Computed values

ωB97M-V//ωB97X-D3(BJ) run on gas-phase ion-pair formation e⁻ + ZrMe(OMe) → ZrMe⁺ + OCH3⁻ + e⁻ (remark: not checked against measurements; a ground state's spin is unsure) finished: 0 K thermochemical threshold energy = 9.61 eV